DFT results

## A15 Mo3Sn [Pm-3n], Ir substituting for Sn, 1 in 8
r2SCAN+SOC results
density of states within about 0.4 eV of the Fermi level: 0.599 states/eV per atom

## rock-salt CdO, tellurium dopant on a cadmium site (Te_Cd), 1 in 16
r2SCAN results
density of states within about 0.4 eV of the Fermi level: 0.067 states/eV per atom

## V2Pd [Fd-3m, No. 227], neutral nitrogen interstitial defect (N_i), 24-atom cell
PBEsol results
density of states within about 0.4 eV of the Fermi level: 0.915 states/eV per atom

## MnFe2Si [Fm-3m, No. 225], cobalt dopant on an iron site (Co_Fe), 1 in 16
PBEsol results
density of states within about 0.4 eV of the Fermi level: 0.796 states/eV per atom
spin polarisation near the Fermi level: 83.82 %
net spin moment of the cell: 25 μB
largest spin moment on one atom: 2.477 μB

## Nb3CoBi [P2_1/m, No. 11]
r2SCAN results
density of states within about 0.4 eV of the Fermi level: 0.696 states/eV per atom
shear modulus (Hill average): 58.50 GPa
Young's modulus (Hill average): 154.1 GPa
Poisson's ratio (Hill average): 0.317
longitudinal speed of sound in a polycrystal: 4.727 km/s
transverse speed of sound in a polycrystal: 2.447 km/s

## Cu2GaAl3 [P-4m2], neutral Al vacancy (site 2 of 3), 48-atom cell
PBEsol results
density of states within about 0.4 eV of the Fermi level: 0.338 states/eV per atom

## Fe5Co3B8 [Pm, No. 6], neutral boron monovacancy (V_B) (site 6 of 8), 32-atom cell
HSE06 results
density of states within about 0.4 eV of the Fermi level: 0.232 states/eV per atom
spin polarisation near the Fermi level: -11.59 %
net spin moment of the cell: 30.1 μB
largest spin moment on one atom: 2.769 μB

## Ba2Ag3GaAl4 [P-4m2, No. 115]
PBEsol+SOC results
density of states within about 0.4 eV of the Fermi level: 0.571 states/eV per atom

## Pd2Te2SeS, boron dopant on a selenium site (B_Se) in a sheet, 1 in 4
HSE06+D3(BJ) results
density of states within about 0.4 eV of the Fermi level: 0.310 states/eV per atom

## MnFe4CoNi2 [P2/m, No. 10], neutral manganese on the cobalt site (Mn_Co), 32-atom cell
PBEsol results
remark: doubtful
density of states within about 0.4 eV of the Fermi level: 1.135 states/eV per atom
spin polarisation near the Fermi level: -0.78 %
net spin moment of the cell: 29.14 μB
largest spin moment on one atom: 2.477 μB

## Mg3Y2 [P4/mmm, No. 123], neutral yttrium monovacancy (V_Y) (8-fold site), 40-atom cell
r2SCAN results
density of states within about 0.4 eV of the Fermi level: 0.795 states/eV per atom

## Ba2AuIn4Ge3 [C222, No. 21], antimony dopant on a germanium site (Sb_Ge) (4-fold site), 1 in 9
PBEsol results
density of states within about 0.4 eV of the Fermi level: 0.393 states/eV per atom

## Hf3Zr5N8 [R-3m, No. 166], tantalum dopant on a zirconium site (Ta_Zr) (site 3 of 3), 1 in 10
HSEsol results
density of states within about 0.4 eV of the Fermi level: 0.263 states/eV per atom

## YRu6As4 [P-6m2]
vdW-DF3-opt1 results
density of states within about 0.4 eV of the Fermi level: 0.563 states/eV per atom

## Zr4InGe [P4/mcc, No. 124], neutral indium on the zirconium site (In_Zr), 24-atom cell
LDA results
density of states within about 0.4 eV of the Fermi level: 0.831 states/eV per atom

## Sr2AuAg3Al4 [P-4m2]
r2SCAN+SOC results
density of states within about 0.4 eV of the Fermi level: 0.457 states/eV per atom

## bcc Fe [Im-3m], Ta substituting for Fe, 1 in 32
r2SCAN results
density of states within about 0.4 eV of the Fermi level: 0.747 states/eV per atom
spin polarisation near the Fermi level: -57.79 %
net spin moment of the cell: 78.56 μB
largest spin moment on one atom: 2.709 μB

## Y2ZnAl [P4/mmm, No. 123], neutral yttrium on the aluminum site (Y_Al), 32-atom cell
HSE06 results
density of states within about 0.4 eV of the Fermi level: 0.604 states/eV per atom

## IrRh3 [Pmmm, No. 47], neutral iridium monovacancy (V_Ir), 32-atom cell
PBEsol results
density of states within about 0.4 eV of the Fermi level: 1.230 states/eV per atom

## Hf3Ti4CN6 [R3m, No. 160]
LDA results
density of states within about 0.4 eV of the Fermi level: 0.360 states/eV per atom

## Nb2Se3, tantalum dopant on a niobium site (Ta_Nb) (site 1 of 2) in a sheet, 1 in 14
HSE06 results
remark: doubtful: the cells may differ in a second way, such as a distortion that only some of them made, so their differences needn't come from the stated change
density of states within about 0.4 eV of the Fermi level: 0.266 states/eV per atom

## Pt4NiCu11 [Fmmm, No. 69], neutral platinum on the copper site (Pt_Cu) (site 5 of 5), 32-atom cell
AM05 results
density of states within about 0.4 eV of the Fermi level: 0.716 states/eV per atom

## ZrPdTe4 [P-3m1], neutral Pd vacancy, 24-atom cell
LDA results
density of states within about 0.4 eV of the Fermi level: 0.572 states/eV per atom

## Y6Bi2Sb3Te [C2/m, No. 12], neutral native yttrium interstitial (Y_i), 36-atom cell
r2SCAN results
density of states within about 0.4 eV of the Fermi level: 0.375 states/eV per atom